Computed values

cubic cesium potassium sodium selenide (CsK₃Na₄Se₄) (P4̄3m) by RPBE => orientationally averaged effective hole mass (harmonic average) 3.402 m_0
monoclinic WTeSe (C2/m) by PBE+D3(BJ) (remark: doubtful) => orientationally averaged effective hole mass (harmonic average) 1.071 m_0
orthorhombic lithium aluminum oxide (LiAl₅O₈) (Pmna) by PBE+U (remark: doubtful) => orientationally averaged effective hole mass (harmonic average) 1.971 m_0
Al12P10SbAs (Amm2) by r²SCAN+rVV10 => orientationally averaged effective hole mass (harmonic average) 0.400 m_0
hexagonal barium strontium chloride (BaSr₂Cl₆) (P6̄) by PBE+D4 (remark: doubtful) => orientationally averaged effective hole mass (harmonic average) 1.410 m_0
K2TeO3 (P-3) by PBEsol => orientationally averaged effective hole mass (harmonic average) 2.098 m_0
trigonal barium niobium oxide (BaNb₂O₆) (P3̄1m) by PBEsol => orientationally averaged effective hole mass (harmonic average) 1.058 m_0, maximum phonon frequency at Γ (simulation cell) 744.7 1/cm
Sb2S2BrI (Pmn21) by PBE+D3(BJ) (remark: doubtful) => orientationally averaged effective hole mass (harmonic average) 1.665 m_0
monoclinic ScBiSb₂Te₆ (Cm), ultrathin sheet, layer count 1 by LDA => orientationally averaged effective hole mass (harmonic average) 0.861 m_0
triclinic AlIn₃P₂As₂ (P1) by PBE => orientationally averaged effective hole mass (harmonic average) 0.108 m_0, E_mix (ref. In₂PAs and Al₂PAs, both Cm) 8.038 meV atom⁻¹
MgZn3SnSiO8 (R3m) by PBEsol (remark: doubtful) => orientationally averaged effective hole mass (harmonic average) 1.353 m_0
rhombohedral Li₂HCl (R3̄m) by PBEsol => orientationally averaged effective hole mass (harmonic average) 0.739 m_0, G_VRH 21.34 GPa, VRH Young's modulus 52.66 GPa, single-crystal elastic constant C11 68.19 GPa, single-crystal elastic constant C12 25.37 GPa
MgCd3O4 (Pm) by r2SCAN => orientationally averaged effective hole mass (harmonic average) 0.504 m_0
monoclinic HfPtSSe₃ (Pm), ultrathin sheet, layer count 1 by LDA => orientationally averaged effective hole mass (harmonic average) 0.433 m_0
Li9BiSb2 (Immm) by PBEsol => orientationally averaged effective hole mass (harmonic average) 0.252 m_0, G_VRH 26.29 GPa, VRH Young's modulus 62.14 GPa, maximum phonon frequency at Γ (simulation cell) 400.4 1/cm, E_mix (ref. Li₃Sb and Li₃Bi, both Fm3̄m) 1.212 meV atom⁻¹, Poisson's ratio (Voigt–Reuss–Hill average) 0.182
rhombohedral Ag₂TaSbO₆ (R3̄) by PBE => orientationally averaged effective hole mass (harmonic average) 1.915 m_0, G_VRH 80.59 GPa, VRH Young's modulus 209.3 GPa, maximum phonon frequency at Γ (simulation cell) 819.5 1/cm, Poisson's ratio (Voigt–Reuss–Hill average) 0.299, longitudinal sound velocity v_l (polycrystalline) 5.828 km s⁻¹
hexagonal ZrSiC₂ (P6₃mc) by PBE => orientationally averaged effective hole mass (harmonic average) 0.247 m_0, G_VRH 47.20 GPa, VRH Young's modulus 128.7 GPa, single-crystal elastic constant C11 264.0 GPa, single-crystal elastic constant C12 90.53 GPa
orthorhombic gallium aluminum arsenide (GaAl₄As₅) (Imm2) by PBE => orientationally averaged effective hole mass (harmonic average) 0.213 m_0
cubic Cs₂BrCl (Fm3̄m) by PBE (remark: doubtful) => orientationally averaged effective hole mass (harmonic average) 1.588 m_0
monoclinic Mg₂Ge₂AsP₃ (C2) by PBE+D3(BJ) => orientationally averaged effective hole mass (harmonic average) 0.236 m_0
beta-V₂O₅ by PBE+D3(BJ) => orientationally averaged effective hole mass (harmonic average) 2.767 m_0
monoclinic titanium vanadium oxide (Ti₃VO₈) (Cm) by r2SCAN (remark: doubtful) => orientationally averaged effective hole mass (harmonic average) 4.698 m_0
monoclinic tantalum niobium nitride (TaNbN₂) (Pc) by r2SCAN => orientationally averaged effective hole mass (harmonic average) 0.193 m_0, E_mix (ref. NbN and TaN, both I41md) -2.982 meV atom⁻¹
monoclinic hafnium titanium tin oxide (Hf₂TiSnO₈) (P2) by PBE (remark: doubtful) => orientationally averaged effective hole mass (harmonic average) 4.118 m_0
monoclinic In₃Al₃SbP₃As₂ (Cm) by PBEsol => orientationally averaged effective hole mass (harmonic average) 0.209 m_0, E_mix (ref. In₃Al₃P₄As₂ and In₃Al₃Sb₄As₂, both Cm) 14.16 meV atom⁻¹
BiSbSe3 (C2/m), sheet, 2 layers by PBE+D3(BJ) (remark: doubtful) => orientationally averaged effective hole mass (harmonic average) 2.455 m_0
Cs2Sn2Cl3Br3 (Amm2) by PBE => orientationally averaged effective hole mass (harmonic average) 0.165 m_0
monoclinic In₂SeS (Pm), ultrathin sheet, layer count 2 by PBE+D3 (remark: doubtful) => orientationally averaged effective hole mass (harmonic average) 3.157 m_0
monoclinic ZrPtS₂Se₂ (Pm) by rev-vdW-DF2 => orientationally averaged effective hole mass (harmonic average) 0.715 m_0
β-GaSe (P6₃/mmc), ultrathin sheet, layer count 1 by PBE+D3(BJ) => orientationally averaged effective hole mass (harmonic average) 3.008 m_0
tetragonal lead zirconium titanium oxide (Pb₂ZrTiO₆) (I4/m) by PBEsol => orientationally averaged effective hole mass (harmonic average) 0.685 m_0
MnP₂SnSe₆, ultrathin sheet by r2SCAN => orientationally averaged effective hole mass (harmonic average) 0.501 m_0, maximum local spin moment 4.261 Bohr magnetons